Calculated properties

KNaMg2Bi2 [P4mm] | HSE06 | calculated lowest direct bandgap 0.745 eV
BeSiP2 [I-42d] | PET-OMAD-S (machine-learned potential) | G_VRH 62.47 GPa | Young's modulus (Voigt–Reuss–Hill average) 153.3 GPa | C11 151.7 GPa | C12 62.21 GPa | C13 64.30 GPa | C33 156.3 GPa
double perovskite strontium aluminum tantalate, at 4 GPa | PBEsol (remark: without LO-TO splitting) | top zone-centre optical mode 883 1/cm
Mo₃NbTaTi [Cmm2] | r2SCAN | calculated E_gap 0.00 eV